DFT results

Within DFT (LDA), Ni substituting for Pt (13-fold site) in Mg5Pt6Al in Immm (1 in 12) (remark: doubtful: it includes the strain energy of another functional's geometry) is found to have a ΔE_sub of 1.3 eV.
Experimentally, undoped In2Ge2O7 (C2/m) has a band gap of 4.43 eV. Within r²SCAN+D3(BJ)-ATM, the Na_Ge defect in pyrochlore indium digermanate (1 out of 8) is found to have a calculated max. energy gap near EF of 1.709 eV and a calculated energy gap between occupied and unoccupied states of 0.000 eV.
Within rVV10, MoVPt2Se8 in P2 is found to have an atomic volume of 22 A^3/atom.
Within DFT (PBEsol), the N_i× defect in rock-salt scandium(III) nitride in Fm-3m (Sc-rich case, periodic cell with 32 atoms) is found to have an E_f of 8.0 eV.
The Re_Si defect in chalcopyrite magnesium silicon diphosphide (1 out of 8) was studied in PBEsol+SOC (remark: doubtful: the moment doesn't fit the electron count, so bands are partly filled on this k-mesh), where its net spin magnetization integrated over the cell equals 0.874 μB, its maximum site-projected spin moment equals 0.436 μB and its maximum absolute m_orb over all atomic sites equals 0.006 μB.
Ti3Pd5 in Ibam was studied in hybrid DFT (HSE06), where its DOS near EF (about ±0.4 eV) equals 0.469 states/eV per atom.
Sc3CoGa3Sn2 in P-62m was studied in MACE-MPA-0 (machine-learned potential), where its formation energy from the elements equals -0.5 eV/atom.
Within r²SCAN+D3(BJ), ZrNbSn2Te4Se4 in Pm is found to have a formation energy from the elements of -0.6 eV/atom.